compound; space group; case; functional; remark; result; lab value
Ag5Ni3Pt; #44; magnetic moments reversed on every other (100) plane; DFT (PBEsol); doubtful: a label or description may not fit the structure that was computed; net magnetic moment μ 0.00 Bohr magnetons per atom; -
CuK2; #191; -; DFT (PBEsol); -; formation energy per atom 0.57 eV atom⁻¹; -
B4InP3Sb2; #160; lattice parameters set to InB4P3As2 values; rev-vdW-DF2; -; density of states within about 0.2 eV of the Fermi energy 0.195 states/eV per atom; -
Mo2S4Te2V; #156; -; HSE06+D3(BJ); -; computed band gap Eg 0.00 eV; -
FeNbNi2; #123; -; r2SCAN meta-GGA; without LO-TO splitting; highest Γ-point phonon frequency 238 1/cm; -
monoclinic HfO2; #14; shear strain of +4.5% between the [010] and [001] directions; HSE06 hybrid DFT; -; "average distance from each atom to its closest neighbor 2.057 Å; distance from oxygen to the closest atom in its first coordination shell 2.021 Å; largest O–ligand distance in the first coordination shell 2.301 Å"; -
Bi2S3; #56; (001) in-plane biaxial strain of +2.4%; HSE06 hybrid DFT; -; computed band gap Eg 2.51 eV; unstrained Bi2S3 (phase not stated): band gap 1.3 eV (direct, approximate)
Pb2LaBiO6; C2/m; -; evGW0@r2SCAN; -; computed band gap Eg 2.87 eV; -